Nb3B2 (P4/mbm): calculated and measured properties

### Resistivity at 300 K
| source | value | notes |
|---|---|---|
| PBEsol | 8.571 μΩ cm | calculated |
| phonons alone in r2SCAN, at 300 K | 8.96 μΩ cm | calculated |
| r²SCAN | 8.8 μΩ cm | calculated |
| measured | 45 μΩ cm | 300 K |

### Density
| source | value | notes |
|---|---|---|
| MS2 | 7.94 g/cm³ | calculated |
| PBE | 7.839 g/cm³ | calculated |
| LDA | 8.17 g/cm³ | calculated |
| r²SCAN | 7.86 g/cm³ | calculated |
| r2SCAN+rVV10 | 7.9 g/cm³ | calculated |
| PBEsol | 8.025 g/cm³ | calculated |
| measured | 7.95 g/cm³ | tetragonal, theoretical density |
| measured | 8 g/cm³ | X-ray |
| measured | 7.99 g/cm³ | D5a, tetragonal, calculated from lattice constants, X-ray |
| measured | 7.906 g/cm³ | X-ray density |

### Thermal expansion at 300 K
| source | value | notes |
|---|---|---|
| r²SCAN | 5.3 10⁻⁶/K | calculated |
| measured | 13.8 10⁻⁶/K | 300 to 1300 K |

### Lattice constant c
| source | value | notes |
|---|---|---|
| r²SCAN | 3.294 Å | calculated |
| PBE | 3.297 Å | calculated |
| PBEsol | 3.267 Å | calculated |
| measured | 3.289 Å | U3Si2 type |

### Lattice thermal conductivity at 300 K
| source | value | notes |
|---|---|---|
| r²SCAN | 150 W/(m K) | calculated |
| measured | 12 W/(m K) | thermal conductivity, 300 K |

### Lattice constant a
| source | value | notes |
|---|---|---|
| PBE | 6.212 Å | calculated |
| PBEsol | 6.164 Å | calculated |
| r²SCAN | 6.207 Å | calculated |
| measured | 6.185 Å | U3Si2 type |